rhombohedral Ga2Sr3O6 (R3c) by r2SCAN → crystal density 4.69 g/cm^3, energy relative to competing phases 19 meV atom⁻¹, E_coh 5.20 eV per atom
monoclinic TiTe3 (P21/m), (10-2) surface by rev-vdW-DF2 → E_vac − EF 4.8 eV
orthorhombic PdY (Cmcm), (010) surface by r2SCAN (remark: on (010), C next to Y, H to Pd and Y) → activation barrier Ea for CH4(ads) dissociation calculated with the r2SCAN functional 0.85 eV, r2SCAN activation energy for CH4 dissociation from the gas phase 0.713 eV, r2SCAN dissociative adsorption energy of CH4 (adjacent fragments) -0.32 eV
monoclinic AlPt2Ca2 (C2/c) by r2SCAN → crystal density 7.77 g/cm^3, energy relative to competing phases -55 meV atom⁻¹, E_coh 4.91 eV per atom, density of states at the Fermi energy 0.33 per eV per atom